Computed values

Calculations on Ba2SrZr2SnO9 [Cmmm] with PBE (remark: doubtful: the cell and its end members may not have kept one structure) yield an excess enthalpy over a mechanical mixture of Cmmm Ba3Zr2SnO9 and Cmmm Sr3Zr2SnO9 of 0.229 meV per atom.